Simulation summary

NiCoFe₂B₄ (#6), 1 + 1 superlattice
functional: PBE
remark: doubtful: the average over energy may be far from the value at the Fermi level itself, and can even change the other way
spin polarisation near the Fermi level: -37.60 %

NiCoPt₂Fe₂Mn₂ (#7), 2 + 2 superlattice
functional: LDA
spin polarisation near the Fermi level: -2.56 %
largest spin moment on one atom: 2.694 μB

VGeSe₄ (#164), 1 + 1 superlattice
functional: r2SCAN+rVV10
spin polarisation near the Fermi level: 57.38 %
largest spin moment on one atom: 1.393 μB

NiPtCo (#44)
functional: PBEsol
spin polarisation near the Fermi level: -53.10 %
largest spin moment on one atom: 1.826 μB

C15 Fe₂Hf
functional: PBE
spin polarisation near the Fermi level: -9.17 %
largest spin moment on one atom: 1.875 μB